DFT results

We ran r2SCAN on a Zn atom (bonded to 4 O; to 3 O without the defect; 3.69 Å from the defect) at an O vacancy (charge +2; the missing O was bonded to 3 Zn; nearest metals Zn at 2.1 Å, Zn at 2.7 Å, Zn at 2.7 Å, Ga at 3.2 Å and Zn at 3.3 Å) in amorphous Ga-Zn oxide (Ga:Zn = 1:2) (remark: such values missed their lab check; a learned potential made the glass; includes a lasting rearrangement of the glass) and found that its quadrupole coupling C_Q of ⁶⁷Zn is 27.1 MHz and its field-gradient asymmetry η is 0.19.
We ran LAK on r²SCAN geometries on a Zn atom (neighbours O at 1.95, 1.99, 2.13 and 2.28 Å; H at 1.69 Å; nearest metal Ga at 2.79 Å; 1.69 Å from the defect) at interstitial H (charge -1; as H on metal; nearest metals Zn at 1.7 Å, Ga at 1.9 Å, Zn at 2.4 Å, Ga at 2.5 Å and In at 3.4 Å) in amorphous mixed oxide of indium, gallium and zinc in the atomic proportions 1:2:1 (remark: such values missed their lab check; a learned potential made the glass; usually not the lowest form at this charge) and found that its quadrupole coupling C_Q of ⁶⁷Zn is 20.4 MHz and its field-gradient asymmetry η is 0.71.
We ran LAK on r²SCAN geometries on a Zn atom (bonded to 4 O; 3.70 Å from the defect) at an O vacancy (charge 0; the missing O was bonded to 3 Ga; nearest metals Ga at 1.4 Å, Ga at 2.2 Å, Ga at 2.8 Å, Zn at 3.3 Å and Ga at 3.3 Å) in amorphous Ga-Zn mixed oxide with a molar Ga-to-Zn ratio of 2:1 (remark: such values missed their lab check; a learned potential made the glass) and found that its quadrupole coupling C_Q of ⁶⁷Zn is -16.9 MHz.
When a Zn atom (bonded to 4 O; 2.85 Å from the defect) at two interstitial H from a split H2 (charge 0; as one H on metal and a hydroxyl; the metals nearest to either H are Zn at 1.6 Å, Zn at 2.4 Å, Zn at 2.5 Å, In at 2.6 Å and In at 2.7 Å) in amorphous In-Zn mixed oxide with a molar In-to-Zn ratio of 1:5 is calculated with LAK on r²SCAN geometries (remark: such values missed their lab check; a learned potential made the glass; includes a lasting rearrangement of the glass), the quadrupole coupling C_Q of ⁶⁷Zn is 9.9 MHz.
We ran HSE06 on r²SCAN geometries on a Zn atom (bonded to 4 O at 1.92 to 2.06 Å) in amorphous In-Zn mixed oxide with a molar In-to-Zn ratio of 1:3 (defect-free, melt-quenched sample 5) (remark: such values missed their lab check; a learned potential made the glass) and found that its quadrupole coupling C_Q of ⁶⁷Zn is 14.9 MHz.
When a Zn atom (bonded to 3 O and 1 H; to 4 O without the defect; 1.70 Å from the defect) at interstitial H (charge -1; as H on metal; nearest metals Zn at 1.6 Å, Zn at 1.7 Å, Zn at 2.4 Å, Zn at 2.4 Å and Zn at 3.0 Å) in amorphous Ga-Zn mixed oxide with a molar Ga-to-Zn ratio of 1:5 is calculated with r2SCAN (remark: such values missed their lab check; a learned potential made the glass; usually not the lowest form at this charge), the quadrupole coupling C_Q of ⁶⁷Zn is 13.7 MHz and the field-gradient asymmetry η is 0.15.
When a Zn atom (bonded to 5 O and 1 H; to 5 O without the defect; 2.25 Å from the defect) at interstitial H (charge -1; as H on metal; nearest metals Zn at 1.6 Å, Zn at 2.2 Å, Zn at 2.7 Å, In at 2.8 Å and Zn at 3.0 Å) in amorphous In-Zn mixed oxide with a molar In-to-Zn ratio of 2:1 is calculated with r2SCAN (remark: such values missed their lab check; a learned potential made the glass; usually not the lowest form at this charge; includes a lasting rearrangement of the glass; the sign means little, as η is near 1), the quadrupole coupling C_Q of ⁶⁷Zn is 14.0 MHz and the field-gradient asymmetry η is 0.99.
When a Zn atom (bonded to 4 O; 3.59 Å from the defect) at an O vacancy holding two H (charge +2; as one H on metal and a hydroxyl; the missing O was bonded to 2 In and 1 Zn; nearest metals Zn at 1.9 Å, In at 2.0 Å, In at 2.0 Å, In at 3.2 Å and Zn at 3.9 Å) in amorphous In-Zn mixed oxide with a molar In-to-Zn ratio of 1:2 is calculated with LAK on r²SCAN geometries (remark: such values missed their lab check; a learned potential made the glass), the quadrupole coupling C_Q of ⁶⁷Zn is 37.1 MHz.